## diamond-cubic Ge [Fd-3m], neutral H interstitial, 32-atom cell, from the pure elements
PBE results
remark: doubtful: it includes the strain energy of another functional's geometry
formation energy: 1.76 eV

## zinc(II) selenide, neutral Zn vacancy (V_Zn), 32-atom supercell, Se-rich conditions
MACE-MPA-0 (machine-learned potential) results
formation energy: 0.90 eV

## ordered W0.75Mo0.25S2 [P-6m2, no. 187], neutral interstitial Mo (Mo_i), supercell size: 48 atoms, reference: pure elements
PBE+D3(BJ) results
formation energy: 2.89 eV

## WSeTe [Cm, no. 8], neutral Te vacancy (V_Te) (site 2 of 4), supercell size: 24 atoms, reference: pure elements
rVV10 results
formation energy: 2.60 eV

## normal spinel zinc orthostannate, neutral Zn-on-Sn antisite (Zn_Sn), supercell size: 28 atoms, reference: pure elements
PBE results
remark: doubtful
formation energy: 3.07 eV

## caesium hexafluorosilicate [Fm-3m, no. 225], neutral Cs vacancy (V_Cs), supercell size: 36 atoms, reference: pure elements
PBEsol results
formation energy: 7.10 eV

## AlGaAu [R-3m, no. 166], neutral Al vacancy (V_Al), supercell size: 24 atoms, reference: pure elements
PET-OMAD-S (machine-learned potential) results
formation energy: 1.43 eV

## NbScC2 [R-3m, no. 166], neutral interstitial O atom (O_i), supercell size: 28 atoms, reference: pure elements
MACE-MPA-0 (machine-learned potential) results
formation energy: -0.57 eV

## Mo4SSe7 [P3m1], neutral Mo vacancy (site 2 of 4), 36-atom cell, from the pure elements
PBE+D3(BJ) results
formation energy: 5.37 eV

## Pd2CaSi2 [I4/mmm, no. 139], neutral Pd vacancy (V_Pd), supercell size: 25 atoms, reference: pure elements
PBEsol results
formation energy: 2.20 eV

## LiCu3 [I4/mmm], neutral Cu vacancy (site 2 of 2), 32-atom cell, Cu-rich
MACE-MPA-0 (machine-learned potential) results
formation energy: 0.92 eV

## Ge7C [P3m1, no. 156], neutral Ge vacancy (V_Ge) (site 3 of 7), 32-atom supercell, C-rich conditions
PBEsol results
remark: doubtful
formation energy: 1.81 eV

## corundum-type rhodium sesquioxide, neutral Rh vacancy (V_Rh), 40-atom supercell, O-rich conditions
SevenNet-l3i5+D3(BJ) (machine-learned potential) results
formation energy: -0.34 eV

## hexagonal LiO [P63/mmc], neutral O vacancy, 32-atom cell, Li-rich
PBEsol results
formation energy: -2.10 eV

## In3Ga2Sb2As3 [Cm], neutral H interstitial, 30-atom cell, from the pure elements
r2SCAN+rVV10 results
remark: doubtful: it includes the strain energy of another functional's geometry
formation energy: 0.76 eV

## In6Se5S [Cm, no. 8], neutral Se vacancy (V_Se) (site 3 of 5), supercell size: 36 atoms, reference: pure elements
PBE+D3(BJ) results
formation energy: 2.20 eV